Compound; Space group; Theory; Computed least direct gap by G0W0, before the exciton [eV]
CaO (burnt lime); Pm-3m, no. 221; G0W0@r2SCAN; 5.81